DFT results

Fe2Co5Ge(041) surface (Pbam, orthorhombic) by r²SCAN → WF 4.83 eV
TaBe(010) surface (Cmcm, orthorhombic) by r²SCAN → WF 3.60 eV
Sr4GaSb(111) surface (Pnma, orthorhombic) by r2SCAN+rVV10 → WF 2.50 eV
Lu2Cu2Sn(301) surface (P4/mbm, tetragonal) by r²SCAN → WF 3.55 eV
ZrInSn(151) surface (Cmcm, orthorhombic) by r²SCAN → WF 4.08 eV
HfZrIr(311) surface (Fmmm, orthorhombic) by r²SCAN → WF 4.03 eV
Y6C2N(20-1) surface (C2/m, monoclinic) by r²SCAN → WF 4.06 eV
KMo3Te3(11-20) surface (P6_3/m, hexagonal) by r2SCAN+rVV10 → WF 3.92 eV
Ba2MgCu2(001) surface (Immm, orthorhombic) by r²SCAN → WF 2.12 eV
Hf2Be2In(210) surface (P4/mbm, tetragonal) by r²SCAN → WF 4.55 eV
MgNiIr(001) surface (Imma, orthorhombic) by r2SCAN+rVV10 → WF 4.21 eV
TiPdGe(112) surface (Pnma, orthorhombic) by r²SCAN → WF 4.56 eV
Sc3S2(10-10) surface (P6_3mc, hexagonal) by r2SCAN+rVV10 → WF 3.07 eV
EuInN(111) surface (P4/nmm, tetragonal) by r²SCAN → WF 3.50 eV
Sn5Te6(0001) surface (R-3m, rhombohedral) by r²SCAN → WF 5.08 eV
BaZnIn3(100) surface (I4mm, tetragonal) by r²SCAN → WF 3.59 eV
Sc5Ge4(010) surface (Pnma, orthorhombic) by GGA-PBEsol → WF 4.80 eV
MnPt3B(100) surface (Pm-3m, cubic) by r²SCAN → WF 5.41 eV
Pr3CuSi2 (Pnma), (001) surface by r²SCAN → WF 3.30 eV
Ti15TaS32(02-21) surface (R-3m, rhombohedral) by r²SCAN → WF 4.17 eV
Mg3Ni2Al9(031) surface (Immm, orthorhombic), no spin by r2SCAN+rVV10 → WF 4.17 eV
Rh2Hg2B(010) surface (Cmcm, orthorhombic) by r²SCAN → WF 4.26 eV
Co2GaSn (Fm-3m), (110) surface by r²SCAN → WF 4.51 eV
Ti2NbMo2 (R-3m), (11-26) surface by r²SCAN → WF 3.77 eV